Calculated properties

According to r²SCAN, Nb$_3$Be$_3$B (Cmcm) has an average surface energy of the equilibrium crystal shape of 2.92 J/m^2, a dominant facet family's share of the equilibrium crystal shape (ECS) area of 20 %, a flatness of the equilibrium crystal shape of 1, an elongation of the Wulff shape of 1.03, a sphericity (Wulff construction) of 0.97 and a nanoparticle formation energy (size 5 nm) of -0.133 eV/atom.
At the r²SCAN level, Zr3Ga (Pm-3m) shows a surface energy γ of the lowest-energy face in its most stable termination of 1.65 J/m^2 and a WF of the most easily formed facet in its most stable termination of 3.68 eV.
According to r2SCAN+rVV10, CdPbSbP (Cc) has a volume of 31.0 A^3/atom.
According to r2SCAN+rVV10, a Sc$_4$SeS$_2$(001) slab (Cmcm) has an electron work function of 3.30 eV.
According to r²SCAN, the (01-12) surface of Mn4Fe2Ga3 (P-3m1) has an E$_{surf}$ of 1.49 J/m^2.
According to r²SCAN, Sc$_2$RuZn$_3$ (R$\bar{3}$m) has a ΔE$_f$ of -0.46 eV/atom.
According to r²SCAN, a dilute Sn impurity in rock-salt titanium nitride (Fm$\bar{3}$m) has an enthalpy of solution of Sn substituting for Ti of 4.07 eV, a solution energy of Sn on the Ti site at saturation of 4.07 eV, a relaxation volume of Sn on the Ti site of 6.7 Å3 and a Sn–vacancy binding energy for Sn on the Ti site of 0.24 eV.
At the r²SCAN level, MnP-type nickel monosilicide (Pnma) shows a computed electronic band gap of 0.00 eV. Experiment gives it a band gap of 0 eV (metallic, no gap).
At the r2SCAN+rVV10 level, a CaNi$_2$As$_2$(102) slab (I4/mmm) (spin-unpolarized) shows an electron work function of 4.30 eV.
According to a search for surface states (r2SCAN), ordered Ba$_{0.5}$Sr$_{0.5}$TiO$_3$ (P4/mmm) (face: (1 1 0)) (remark: the crystal distorts in a learned potential) has a computed combined extension of occupied and unoccupied surface states into the gap of 0.00 eV, a computed in-gap extent of occupied surface states above the bulk VBM of 0.00 eV and a computed extent of unoccupied surface states into the band gap of 0.00 eV.
According to r²SCAN, YPd$_5$Al$_2$ (I4/mmm) has a ΔE$_f$ of -0.96 eV/atom.
According to a search for surface states (r2SCAN), TiSnO$_4$ (Cmmm) (face: (1 0 0)) has a computed combined extension of occupied and unoccupied surface states into the gap of 0.43 eV, a computed in-gap extent of occupied surface states above the bulk VBM of 0.43 eV and a computed extent of unoccupied surface states into the band gap of 0.00 eV.